* TiPd₂O₆ in #162: DD-RSH-CAM theoretical band gap 2.44 eV
* Sc₂Ag₃ in #139, (110) face, 4.9 Å film: HSE theoretical band gap 0.00 eV